First-principles data

| compound | symmetry | case | method | remark | result |
|---|---|---|---|---|---|
| ScAg4 | I4/m | (110) surface, 13.8 Å film | AM05 | - | vacuum work function 3.99 eV |
| ferroelectric LiTaO3 | - | beryllium substituting for lithium, 1 out of 8 | GGA-PBEsol | doubtful | total spin moment per cell 0.243 Bohr magnetons; largest on-site spin moment 0.064 Bohr magnetons |
| LiC2HO2 | #2 | (010) face, 4.7 Å slab | DFT-LDA | - | VBM depth below vacuum 6.45 eV |
| K4H3Cl | Cmmm | neutral H vacancy (site 1 of 2), 48-atom cell, from the pure elements | HSE | doubtful: it includes the strain energy of another functional's geometry | E_f 1.08 eV |
| Hf2WSi2 | #127 | - | optPBE-vdW | doubtful: it includes the strain energy of another functional's geometry | formation enthalpy -0.64 eV/atom |
| ordered Si0.5Ge0.5 | #146 | neutral germanium vacancy (site 3 of 4), supercell of 48 atoms, under silicon-rich conditions | SevenNet-l3i5 (machine-learned potential) | - | E_f 1.76 eV |
| RhSn4 | Ccce | (110) surface, 5.5 Å film | DFT-LDA | - | calculated bandgap energy 0.00 eV |
| Ta6Ru7 | #166 | - | r2SCAN+SOC | - | average DOS within approximately ±0.4 eV of the Fermi level 1.082 states/eV per atom |
| La5Pd2Ga | #69 | neutral gallium vacancy, 32-atom supercell, referenced to the pure elements | r²SCAN | - | E_f 2.22 eV |
| BaPdP | #198 | neutral phosphorus self-interstitial, 24-atom supercell, referenced to the pure elements | GGA-PBEsol | - | E_f 1.53 eV |
| SnTeS4 | #31 | atomically thin sheet, thickness of 4 layers | HSE06+D3(BJ) | doubtful | effective mass of electrons 0.42 mₑ |
| Ca14Mg4SN11 | #1 | - | r2SCAN+D3(BJ) | - | largest on-site spin moment 0.050 Bohr magnetons |
| 1T-TaS2 | - | - | r2SCAN+D3(BJ) | - | average DOS within approximately ±0.4 eV of the Fermi level 0.454 states/eV per atom |
| Sr2FeO3Br | P4/nmm | sheet, 1 layer | BEEF-vdW | doubtful | vacuum work function 5.27 eV |
| In5GaAl3As9 | #1 | well-separated dopants | r²SCAN | - | calculated width of the largest electronic gap close to EF 0.851 eV; calculated HOMO-LUMO energy gap ΔEHL 0.851 eV |
| Au12Ge | #204 | palladium substituting for gold, 1 out of 24 | r2SCAN+rVV10+SOC | doubtful | average DOS within approximately ±0.4 eV of the Fermi level 0.356 states/eV per atom |